{"formula": "MgZn2O3", "sg": "P3m1", "case": "neutral Zn vacancy (site 2 of 4), 36-atom cell, from the pure elements", "xc": "SevenNet-l3i5 (machine-learned potential)", "E_f [eV]": 5.27}
{"formula": "Mo₂W₂S₇Se", "sg": "Cm, no. 8", "case": "V_W× (next to 4 S and 2 Se), 24-site supercell, all Δμ = 0 relative to the elemental phases", "xc": "rev-vdW-DF2", "remark": "doubtful: it includes the strain energy of another functional's geometry", "E_f [eV]": 5.41}